Computed values

[HSE06-D3(BJ)//r2SCAN+rVV10] β-Si3N4(0001) with a NH2 coverage of 6.0 nm⁻² and a NH coverage of 6.0 nm⁻², etch step (*N)2SiF2 + HF(g) + H2O(g) → (*N)SiF3 + *NH + H2O(g) (HF breaking the Si-N back bond, with H2O as the proton's relay; once the site has reacted with 1 HF; the site also has a dative bond to *NH2), 1.50 nm² slab cell (remark: not checked against measurements; a better way to the gas may need less): energy change on desorption of the gaseous product = 0.40 eV
[rev-vdW-DF2//r2SCAN+rVV10] mono-H-terminated Si(100)-(2×1) (one H bonded to each dimer atom), etch step (*Si)SiBr3 + Br(g) → *Si• + SiBr4(g) (Br• breaking the last Si-Si back bond; once the site has reacted with 2 HBr), 1.18 nm² slab cell (remark: not checked against measurements; the path was followed in a higher electronic state): energy change on desorption of the gaseous product = 0.42 eV
[RPBE//r2SCAN+rVV10] α-cristobalite SiO2(101) with 4.9 Cl per nm², etch step (*O)3SiCl + HCl(g) + H2O(g) → (*O)2SiCl2 + *OH + H2O(g) (HCl breaking the Si-O back bond, with H2O as the proton's relay), 1.63 nm² cell (remark: not checked against measurements; a better way to the gas may need less): E_des of the gaseous product = -0.05 eV